DFT results

We ran r2SCAN on the H_i (q = 0) defect in TlHgInCl6 (space group P312, trigonal) (27-atom simulation cell, with respect to the elemental phases) and found that its defect formation energy is 1.4 eV.
When Hf3Zr3GaBi2 (space group P-62m, hexagonal) is calculated with PBEsol, the lowest optical phonon at the zone centre (negative if imaginary) is 75.23 cm⁻¹.
When the P_Ni (q = 0) defect (site 1 of 3) in Ca2Ni4ZnP3 (space group P-4m2, tetragonal) (cell size N_atoms = 30) is calculated with HISS, the density of states within about 0.4 eV of the Fermi level is 0.265 states/eV per atom.
When NaAg4Cl5(100) surface (space group I4/mmm, tetragonal) (5.8 Å thick film) is calculated with HSE06 (remark: doubtful: the cells may differ in a second way, such as a distortion that only some of them made, so their differences needn't come from the stated change), the theoretical smallest direct gap is 2.710 eV.
We ran PET-OMAD-S (machine-learned potential) on ZrBi (space group P4/nmm, tetragonal) and found that its lowest optical phonon at the zone centre (negative if imaginary) is 69.77 cm⁻¹.
When TiRh5 (space group Cmmm) is calculated with r2SCAN+D3(BJ), the volume is 14 Å³/atom.
We ran r2SCAN on Au8Ge(110) surface (space group I4/mmm, tetragonal) (6.2 Å thick film) (remark: doubtful) and found that its density of states within about 0.2 eV of the Fermi level is 0.361 states/eV per atom.
When a neutral Co vacancy (12-fold site) in Co6ZrSi4 (space group P-6m2) (33-atom cell, from the pure elements) is calculated with PBEsol, the defect formation energy is 1.7 eV.